Relaxed structures from a DFT study of an O vacancy near the interface of orthorhombic HfO2(100) on amorphous Al2O3

They can include metastable forms and reference structures, such as a clean host or a free molecule. Learned potentials proposed many of the starting structures, and made any amorphous part.

A periodic cell (Al108Hf100O361, charge +1, net moment 1 μB), relaxed in HSE06:
569
Lattice="11.312 11.2991 0 -11.2096 11.2991 0 0 0 24.4026" pbc="T T T"
O -4.114 15.248 0.025
O 7.155 15.249 0.029
O -7.646 8.155 0.114
O 3.612 8.155 0.106
O -3.783 8.694 0.125
O 7.478 8.682 0.119
O -6.762 10.741 0.1
O 4.492 10.744 0.089
O -5.025 12.89 0.07
O 6.242 12.891 0.087
O 1.399 3.389 0.182
O -2.663 6.102 0.163
O 1.432 14.705 0.154
O -6.525 15.774 0.235
O 4.743 15.779 0.239
O -2.618 17.4 0.158
O 10.049 10.047 0.377
O -1.207 10.053 0.368
O -0.163 6.459 0.535
O -9.44 10.952 0.532
O 1.82 10.962 0.526
O -2.232 13.488 0.509
O 9.033 13.487 0.514
O -0.114 17.762 0.527
Hf -4.827 11.055 0.895
Hf 6.405 11.059 0.927
Hf 4.141 6.376 1.041
Hf -2.421 4.237 1.134
Hf -9.29 12.942 1.134
Hf 1.957 12.964 1.112
Hf -2.371 15.54 1.127
Hf 4.193 17.667 1.052
Hf -0.2 8.336 1.207
Hf -0.145 19.625 1.216
Hf 1.066 5.067 1.409
Hf 1.127 16.369 1.409
Hf -3.724 7.2 1.5
Hf -8.018 9.694 1.455
Hf 3.249 9.703 1.451
Hf -1.355 11.923 1.542
Hf 9.899 11.918 1.547
Hf -5.672 14.33 1.45
Hf 5.578 14.325 1.456
Hf -3.683 18.494 1.495
O 3.819 13.108 1.816
O -7.43 13.097 1.87
O -3.101 10.9 1.961
O 8.148 10.91 1.971
O -0.643 4.028 2.085
O 1.539 8.565 2.066
O -0.606 15.35 2.083
O 1.594 19.876 2.082
O -5.345 6.176 2.236
O 5.905 6.152 2.222
O -1.825 7.911 2.41
O -1.782 19.209 2.402
O 0.438 1.149 2.488
O 2.811 5.633 2.518
O -6.168 10.202 2.466
O 5.092 10.18 2.452
O 0.492 12.456 2.484
O -3.912 14.713 2.544
O 7.353 14.705 2.546
O 2.86 16.939 2.516
O -5.12 12.496 2.643
O -7.398 7.981 2.723
O 3.857 7.969 2.711
O 6.1 12.507 2.681
O 1.663 3.365 2.798
O -2.903 5.644 2.781
O -0.702 10.237 2.835
O 1.688 14.695 2.76
O -2.867 16.951 2.776
O -0.656 21.537 2.85
O 0.415 6.358 3.124
O -4.161 8.521 3.111
O 7.092 8.508 3.112
O -8.589 10.934 3.127
O 2.662 10.88 3.133
O 0.456 17.68 3.117
O -1.826 13.062 3.218
O 9.44 13.061 3.228
O -6.325 15.206 3.229
O 4.941 15.233 3.221
Hf -6.789 11.871 3.648
Hf -2.469 9.63 3.685
Hf 8.781 9.619 3.68
Hf 4.39 11.933 3.702
Hf -0.139 2.869 3.761
Hf -4.668 5.101 3.839
Hf 2.111 7.428 3.768
Hf -0.089 14.191 3.759
Hf -4.625 16.41 3.843
Hf 2.175 18.701 3.776
Hf 3.074 4.162 4.076
Hf -1.394 6.339 4.074
Hf -5.925 8.582 4.092
Hf 5.315 8.615 4.076
Hf -10.439 10.859 4.1
Hf 0.816 10.865 4.093
Hf -3.661 13.139 4.059
Hf 7.586 13.123 4.065
Hf 3.124 15.368 4.103
Hf -1.354 17.638 4.064
O -3.577 11.075 4.618
O 7.71 11.06 4.634
O 3.224 13.306 4.622
O -1.224 4.312 4.693
O -5.808 6.568 4.71
O 5.415 6.565 4.689
O 0.95 8.827 4.65
O -1.239 15.611 4.667
O 1.038 20.136 4.668
O 0.164 1.297 5.138
O 2.394 5.837 5.114
O -2.067 8.078 5.071
O -6.565 10.336 5.088
O 4.682 10.361 5.101
O 0.205 12.595 5.116
O 2.47 17.112 5.115
O -2.016 19.383 5.07
O -4.295 14.828 5.17
O 6.975 14.826 5.171
O -5.496 12.606 5.287
O 5.837 12.592 5.342
O 1.459 3.472 5.392
O -3.176 5.796 5.356
O -7.702 8.078 5.366
O 3.548 8.095 5.354
O -0.939 10.338 5.397
O 1.362 14.839 5.378
O -3.147 17.11 5.354
O -0.855 21.634 5.42
O -0.179 6.551 5.823
O -4.657 8.825 5.812
O 6.585 8.818 5.803
O -9.122 11.1 5.805
O 2.077 11.053 5.835
O -2.424 13.319 5.824
O 8.845 13.318 5.827
O -6.905 15.571 5.811
O 4.373 15.576 5.844
O -0.126 17.854 5.809
Hf -2.548 4.061 6.399
Hf 4.207 6.344 6.391
Hf -0.301 8.604 6.377
Hf -4.781 10.861 6.355
Hf 6.474 10.853 6.367
Hf 1.995 13.086 6.384
Hf -2.5 15.37 6.394
Hf 4.266 17.627 6.396
Hf -0.246 19.895 6.386
Hf -9.335 13.055 6.494
Hf 0.954 5.103 6.712
Hf -3.52 7.382 6.703
Hf -8.009 9.651 6.721
Hf 3.243 9.656 6.729
Hf -1.272 11.912 6.709
Hf 9.953 11.895 6.721
Hf -5.743 14.167 6.716
Hf 5.524 14.152 6.734
Hf 1.012 16.42 6.713
Hf -3.477 18.688 6.702
O 6.048 6.221 7.24
O -7.457 13.01 7.228
O -0.714 3.927 7.287
O -5.2 6.226 7.252
O 1.523 8.541 7.287
O -2.986 10.771 7.292
O 8.273 10.758 7.303
O 3.817 12.994 7.291
O -0.676 15.261 7.292
O 1.579 19.864 7.298
O 0.432 1.091 7.744
O 2.726 5.624 7.686
O -1.757 7.921 7.746
O 0.515 12.412 7.717
O -3.97 14.7 7.745
O 2.783 16.944 7.697
O -1.712 19.217 7.743
O -6.226 10.168 7.761
O 5.039 10.158 7.776
O 7.295 14.698 7.751
O -2.829 5.634 7.961
O -7.37 7.917 7.972
O 3.885 7.905 7.966
O -0.649 10.159 7.992
O -5.097 12.443 7.975
O 6.175 12.433 8.007
O 1.662 14.671 8.023
O -2.793 16.941 7.958
O -0.606 21.446 8.015
O 1.588 3.353 8.058
O 0.391 6.236 8.438
O -4.099 8.467 8.448
O 7.154 8.463 8.449
O 0.444 17.561 8.443
O 2.694 10.749 8.493
O -8.579 10.784 8.468
O -1.836 13.048 8.471
O 9.414 13.044 8.483
O -6.323 15.252 8.463
O 4.948 15.255 8.48
Hf -4.652 5.125 8.992
Hf 2.112 7.346 8.977
Hf -2.437 9.671 9.045
Hf -6.833 11.864 9.013
Hf 4.425 11.864 9.024
Hf -0.139 14.142 9.019
Hf -4.607 16.424 8.986
Hf 2.175 18.645 8.985
Hf -0.218 2.843 9.055
Hf 8.818 9.658 9.062
Hf -1.412 6.364 9.341
Hf -10.436 10.743 9.303
Hf 0.827 10.764 9.283
Hf -1.361 17.651 9.336
Hf 3.092 3.989 9.355
Hf -5.886 8.528 9.385
Hf 5.366 8.531 9.386
Hf -3.639 13.132 9.396
Hf 7.616 13.128 9.417
Hf 3.146 15.283 9.353
O -5.91 6.491 9.814
O 5.345 6.489 9.809
O 0.929 8.752 9.899
O -3.581 11.107 9.944
O -8.03 13.242 9.898
O 3.234 13.244 9.917
O 0.992 20.048 9.916
O -1.239 4.337 9.985
O 7.69 11.106 9.963
O -1.185 15.627 9.976
O 2.433 5.716 10.218
O 2.49 17.013 10.222
O 0.189 1.182 10.287
O 0.241 12.49 10.279
O -4.238 14.868 10.333
O 7.027 14.871 10.345
O -2.002 8.091 10.393
O -1.947 19.377 10.395
O -3.231 5.854 10.514
O -6.538 10.301 10.463
O 4.724 10.296 10.482
O -3.185 17.148 10.512
O -7.745 8.027 10.63
O 3.508 8.028 10.625
O -0.991 10.384 10.591
O 10.271 10.372 10.608
O 1.3 3.458 10.707
O -5.5 12.628 10.668
O 5.765 12.626 10.685
O 1.353 14.759 10.691
O -4.533 8.849 10.997
O 6.736 8.847 10.993
O -2.374 13.313 11.142
O -0.198 6.581 11.169
O -9.164 10.876 11.168
O 2.088 10.877 11.17
O 8.902 13.319 11.151
O -6.883 15.519 11.199
O 4.382 15.519 11.209
O -0.145 17.874 11.173
Hf -9.341 12.853 11.493
Hf 1.917 12.853 11.494
Hf -2.676 4.14 11.634
Hf 4.078 6.257 11.597
Hf -0.251 8.71 11.622
Hf -2.622 15.434 11.623
Hf 4.134 17.553 11.602
Hf -0.199 19.997 11.633
Hf -4.775 10.812 11.67
Hf 6.485 10.808 11.681
Hf 0.791 5.027 11.889
Hf -3.423 7.382 11.94
Hf 0.848 16.322 11.882
Hf -3.373 18.675 11.939
Hf -7.886 9.503 12.089
Hf 3.372 9.505 12.087
Hf -1.245 11.907 12.142
Hf 10.018 11.9 12.154
Hf -5.891 14.026 12.182
Hf 5.368 14.026 12.194
O -5.38 6.782 12.328
O 5.876 6.785 12.323
O -0.864 4.084 12.639
O -0.812 15.384 12.631
O 2.358 5.896 12.706
O -2.873 10.629 12.662
O 8.389 10.626 12.673
O -7.81 13.258 12.719
O 3.448 13.257 12.724
O 2.41 17.194 12.709
O 1.487 8.498 12.758
O 1.543 19.794 12.762
O 0.4 1.619 12.903
O 0.445 12.922 12.9
O -4.125 14.678 12.936
O 7.14 14.676 12.947
O -2.963 5.681 13.072
O -1.62 8.054 13.094
O -6.074 9.781 13.143
O -0.207 10.305 13.077
O -2.915 16.975 13.067
O -1.571 19.348 13.1
O -0.151 21.599 13.085
O 5.188 9.774 13.15
O -5.117 12.223 13.168
O 6.145 12.22 13.178
O -7.458 7.683 13.392
O 3.798 7.685 13.387
O -3.902 8.217 13.81
O 7.358 8.208 13.813
O -1.865 1.932 13.894
Al -0.332 2.948 13.926
O 1.361 3.854 13.872
Al -5.656 7.751 13.869
Al 5.6 7.755 13.867
O -8.409 10.404 13.87
O 2.85 10.405 13.868
O -1.821 13.238 13.884
Al -0.286 14.251 13.922
O 1.411 15.153 13.872
Al 2.1 7.133 14.016
Al -2.619 9.475 14.044
Al 2.153 18.431 14.019
Al 8.639 9.468 14.051
O -6.807 15.067 14.101
O 4.457 15.067 14.104
Al 2.879 2.875 14.151
Al 1.181 9.88 14.163
Al 2.93 14.177 14.152
Al 1.236 21.178 14.17
Al -3.321 14.013 14.335
Al 7.948 14.008 14.342
O 0.314 6.336 14.423
O 0.368 17.637 14.428
Al -3.598 5.714 14.718
Al -1.117 7.329 14.704
Al -3.553 17.019 14.712
Al -1.064 18.625 14.709
O -5.35 6.051 14.779
O 5.905 6.053 14.774
Al -4.841 11.635 14.797
Al 6.422 11.634 14.806
Al -7.069 9.916 14.977
Al 4.191 9.918 14.976
Al 4.457 5.135 15.173
O -3.509 10.521 15.227
O 7.749 10.514 15.233
Al 4.513 16.433 15.176
O 2.748 5.79 15.325
O 1.572 8.392 15.259
O 2.803 17.086 15.328
O 1.626 19.69 15.263
O -3.188 4.119 15.4
Al 0.97 4.937 15.375
O -1.263 9.023 15.364
O -3.149 15.422 15.392
Al 1.02 16.235 15.375
O -1.212 20.318 15.369
O -6.022 8.492 15.457
O 5.234 8.491 15.458
O -4.256 13.114 15.47
O 7.011 13.112 15.476
O -8.886 13.401 15.526
O 2.382 13.405 15.53
O -0.487 3.838 15.566
O -10.496 10.943 15.608
O 0.765 10.945 15.602
O -0.442 15.143 15.56
O -2.364 6.575 15.706
O -2.315 17.87 15.706
O -6.218 11.287 15.771
O 5.042 11.287 15.773
O -8.046 9.918 16.496
O 3.214 9.918 16.495
Al -9.562 12.201 16.491
Al 1.709 12.197 16.484
Al -1.914 3.966 16.642
Al -0.291 9.931 16.556
Al -1.872 15.277 16.63
Al -0.242 21.229 16.56
O 4.423 4.858 16.926
Al 2.201 8.612 16.916
Al -3.088 10.27 16.922
Al 8.172 10.266 16.928
O 4.479 16.159 16.928
Al 2.252 19.912 16.92
Al -5.17 8.113 16.962
Al 6.086 8.113 16.963
O 1.157 5.219 17.196
Al -3.918 13.288 17.161
Al 7.347 13.286 17.169
O 1.207 16.517 17.195
O -2.218 2.315 17.271
O -3.436 8.597 17.289
O 7.821 8.594 17.291
O -2.17 13.621 17.25
O -4.635 6.434 17.404
O -1.489 10.862 17.418
O 9.769 10.855 17.423
Al 2.961 16.942 17.448
O -4.59 17.733 17.401
Al 2.91 5.643 17.452
Al -6.934 10.968 17.46
Al 4.329 10.965 17.462
Al -2.732 6.859 17.631
Al -2.687 18.158 17.635
O 0.462 1.379 17.738
O 3.087 7.363 17.739
O -3.946 11.598 17.729
O 7.311 11.595 17.729
O 0.522 12.684 17.725
O 3.137 18.661 17.74
O 0.716 9.147 17.782
O -8.421 11.958 17.835
O 2.842 11.954 17.834
O 0.768 20.445 17.786
O -5.937 9.387 17.885
O 5.323 9.389 17.889
O -4.795 14.503 17.912
O 6.469 14.504 17.914
Al -5.299 16.142 17.888
Al 5.965 16.143 17.893
O -2.294 5.064 17.968
O -2.255 16.363 17.965
O -0.976 7.144 18.232
Al -1.14 12.499 18.178
Al 10.113 12.484 18.212
O -0.926 18.44 18.233
Al 0.209 5.842 18.569
Al 0.262 17.141 18.568
O -6.179 11.563 19
O 5.084 11.569 19
Al 1.69 12.397 19.145
Al -9.57 12.399 19.151
O 3.094 5.34 19.275
Al 0.043 8.323 19.278
O 3.144 16.638 19.271
Al 0.092 19.621 19.28
Al -4.338 11.403 19.444
Al 6.924 11.409 19.445
O 1.21 6.989 19.461
O 1.259 18.287 19.465
Al -6.286 9.22 19.572
Al 4.98 9.223 19.579
O 1.663 2.852 19.724
O -3.313 6.793 19.708
Al 3.048 7.235 19.727
O -1.069 13.404 19.745
O 1.71 14.148 19.718
O -5.388 16.242 19.651
O 5.872 16.242 19.655
O -3.263 18.093 19.704
Al 3.097 18.532 19.727
O -1.11 2.118 19.765
O -0.453 4.738 19.769
O -6.295 7.479 19.844
O 4.967 7.481 19.844
O -8.06 9.188 19.812
O 3.203 9.189 19.813
O -0.408 16.03 19.757
Al -2.26 5.135 19.94
O 0.527 11.153 19.949
Al -2.212 16.432 19.935
O -10.732 11.156 19.958
O -2.487 11.471 20.016
O 8.793 11.485 19.991
O -1.472 8.878 20.124
O -1.422 20.18 20.123
Al 3.037 3.882 20.222
Al 3.086 15.18 20.216
O -3.182 3.7 20.303
Al -4.988 6.457 20.326
Al 6.273 6.457 20.323
O -4.854 9.968 20.331
O 6.41 9.979 20.338
O -4.447 12.923 20.349
O -6.785 14.129 20.292
O 4.476 14.13 20.294
O -3.131 14.993 20.297
Al 0.08 3.204 20.403
Al -6.78 12.38 20.426
Al 4.475 12.382 20.425
O 6.823 12.924 20.356
Al 0.121 14.495 20.385
Al -4.972 14.676 20.422
Al 6.29 14.676 20.431
O -8.464 11.866 20.504
O 2.792 11.866 20.498
Al -1.05 10.563 20.64
Al 10.214 10.562 20.645
Al -2.657 13.269 20.617
Al 8.611 13.279 20.623
Al -9.213 10.22 20.73
Al 2.045 10.221 20.724
O 0.82 8.921 20.956
O 0.869 20.222 20.961
Al -2.395 7.678 21.122
Al -2.343 18.978 21.123
O -1.981 5.983 21.559
O -1.93 17.281 21.552
O 3.023 7.16 21.787
O 3.076 18.459 21.788
O 2.513 4.284 21.924
O -6.218 11.604 21.947
O 5.035 11.611 21.948
O 2.558 15.586 21.913
O -3.542 8.698 22.036
O 7.717 8.697 22.033
O 0.22 2.756 22.112
O -4.873 6.254 22.064
Al -4.947 10.26 22.076
Al 6.305 10.27 22.085
O 0.255 14.054 22.095
O -4.823 17.553 22.06
O -5.037 14.828 22.245
O 6.227 14.824 22.253
O 0.468 6.335 22.438
Al 0.279 8.091 22.39
O -8.491 10.078 22.409
O 2.763 10.081 22.404
O -0.997 10.546 22.392
O 10.255 10.547 22.398
O -2.52 13.367 22.39
O 8.747 13.369 22.397
O 0.52 17.633 22.435
Al 0.329 19.388 22.394
O -5.983 8.877 22.544
O 5.273 8.879 22.537
Al 2.129 5.889 22.631
Al 2.18 17.188 22.63
Al -7.682 8.531 22.786
Al 3.574 8.536 22.781
Al 1.793 2.976 22.91
O -1.427 7.972 22.897
Al 1.827 14.279 22.888
O -1.379 19.27 22.89
Al -4.697 7.767 23.103
Al 6.56 7.769 23.096
Al -7.564 11.446 23.096
Al 3.684 11.453 23.093
Al -1.238 5.995 23.28
Al -3.989 13.799 23.326
Al 7.276 13.795 23.337
Al -1.189 17.295 23.275
Al -1.112 2.47 23.412
Al -2.433 9.562 23.38
Al 8.816 9.56 23.386
O 7.403 10.847 23.379
O -3.847 10.85 23.367
O -8.467 12.907 23.416
O 2.775 12.912 23.393
Al -1.069 13.772 23.403
Al -5.184 16.276 23.378
Al 6.083 16.276 23.384
O -1.243 4.224 23.778
O 0.824 8.912 23.816
Al 0.272 10.655 23.786
O -1.205 15.524 23.767
O 0.872 20.21 23.821
Al 0.312 21.949 23.792
O -0.137 1.102 24.217
O -0.087 12.408 24.208
O -5.356 6.669 24.322
O 5.894 6.67 24.314
O 2.427 5.819 24.359
O 2.485 17.123 24.355
